Computed values

r2SCAN+rVV10 run on Ir1 Se2 Y4 (space group Cmcm) finished: theoretical band-gap energy = 0.00 eV
DFT-HSE06 run on C4H10N2O10Zn (space group C2/c) finished: theoretical band-gap energy = 5.46 eV
DFT-HSE06 run on LaZrNbN3 (space group P21/m) finished: theoretical band-gap energy = 0.00 eV
r2SCAN+rVV10 run on C15H12Cl2N2O3 (space group Cc) finished: theoretical band-gap energy = 2.54 eV